Simulation summary

Crystal, Case, Method, Remark, "O binding energy at fixed charge state q = +1 (free-atom reference, positive = bound) [eV]", "O binding energy with respect to the isolated atom, Fermi energy at the valence-band edge of Si (positive if binding is favourable) [eV]"
"SiO2 on Si(001), model 3", "Si dangling bond (backed by three Si, a centre of the Pb family) with added O near the interface, distance from interface 1 into the Si: 0.9 Å", HSE, "one site in one model; the site was built around H, so may be tight; a lower structure may be missing; the passivant also bonds to other atoms; includes a wider rearrangement of the stack; not checked against measurements", 7.71, 7.70